First-principles data

HSE06 on r2SCAN+rVV10 geometries gives cation-codoped polar orthorhombic HfO₂ containing Y (6.25% of cation sites) and Ta (6.25% of cation sites) ((001) film with εxx = εyy = +2% in the film plane, one Hf₂₈Y₂Ta₂O₆₄ SQS supercell, homogeneous reversal, former spacer layers carrying the polarization afterwards and former polar layers acting as spacers) a calculated E_gap (at the transition state) of 5.50 eV.

LDA predicts that antipolar orthorhombic (Pbca) HfO2 with Sn on 6.25% of the cation sites (clamped to the polar phase's (001) plane at 0% biaxial strain, in its own lowest orientation, one quasi-random Hf30Sn2O64 cell) (remark: not checked against measurements) has a calculated E_gap (counting any defect levels) of 3.92 eV.

HSE06 on r2SCAN+rVV10 geometries gives strontium-doped ZrO₂ in the polar Pca2_1 phase, Sr on 6.25% of cation sites with compensating V_O on 3.12% of O sites ((111) epitaxial film, -2% biaxial strain, alloy modeled by one Zr₃₀Sr₂O₆₂ SQS, polarization reversal of 32 formula units along the lowest path found without constraints) a calculated E_gap (at the transition state) of 5.08 eV.

HSE06 on r2SCAN+rVV10 geometries gives strontium-doped Hf₀.₅Zr₀.₅O₂ in the polar Pca2_1 phase, Sr on 6.25% of cation sites with compensating V_O on 3.12% of O sites ((001) film with εxx = εyy = 0% in the film plane, one Hf₁₅Zr₁₅Sr₂O₆₂ SQS supercell, homogeneous reversal, former spacer layers carrying the polarization afterwards and former polar layers acting as spacers) a calculated E_gap (at the transition state) of 5.36 eV.

HSE06 on r2SCAN+rVV10 geometries predicts that indium-doped ZrO₂ in the polar Pca2_1 phase, In on 6.25% of cation sites with compensating V_O on 1.56% of O sites (film orientation (111), biaxial strain -2%, one Zr₃₀In₂O₆₃ SQS, switching path: uniform, via tetragonal) has a calculated E_gap (at the transition state) of 4.81 eV.

HSE06 on r2SCAN+rVV10 geometries predicts that polar orthorhombic (Pca21) Hf0.5Zr0.5O2 with Sr on 3.12% of the cation sites and Ta on 6.25% of the cation sites (stress-free, one quasi-random Zr15Hf14Ta2SrO64 cell) (remark: not checked against measurements) has a calculated E_gap (counting any defect levels) of 5.25 eV.

PBEsol predicts that the perovskite phase of GdScO₃ (epitaxial (110) film, 0% in-plane biaxial strain, P-1 symmetry) (remark: not checked against measurements; 4f levels left out) has a calculated E_gap of 4.42 eV.

PBEsol predicts that Zn₀.₆₇Mg₀.₃₃O:Si with compensating cation vacancies, layered hexagonal with the layers fixed flat, cation-site fractions 2.08% Si and 2.08% vacant (fully relaxed Zn₃₀Mg₁₆SiO₄₈ supercell, one special quasi-random structure) (remark: the same calculation in HSE06 missed its lab check) has a calculated E_gap (counting any defect levels) of 1.15 eV.

HSE06 on r2SCAN+rVV10 geometries predicts that perovskite BaZrO₃ containing 1 Ba vacancy and 2 interstitial H per 8 formula units (stress-free Pmm2 phase, lowest-energy configuration sampled) (remark: not checked against measurements) has a calculated E_gap of 4.80 eV.

LDA predicts that antipolar orthorhombic (Pbca) ZrO₂ co-doped with 6.25 cat.% Zn and 6.25 cat.% W (fully relaxed Zr₂₈Zn₂W₂O₆₄ supercell, one special quasi-random structure) (remark: not checked against measurements) has a calculated E_gap (counting any defect levels) of 2.44 eV.

HSE06 on r2SCAN+rVV10 geometries gives monolayer HfS2 on a polar monolayer of CuGaP2Se6 (√3×√3 on 1×1 cells, rotated by 30°, the polar layer strained to fit, the polar layer's dipole away from HfS2, which lies on its side without the Cu) (remark: not checked against measurements) a calculated E_gap of 1.40 eV.

HSE06 on r2SCAN+rVV10 geometries predicts that orthorhombic antipolar Hf₀.₅Zr₀.₅O₂ (space group No. 61, Pbca) containing uncompensated oxygen vacancies on 1.56% of the O sublattice (polar-phase (111) in-plane lattice, ε∥ = 0%, this phase in its lowest-energy epitaxial orientation, single quasirandom Hf₁₆Zr₁₆O₆₃ supercell) (remark: not checked against measurements) has a calculated E_gap (counting any defect levels) of 2.44 eV.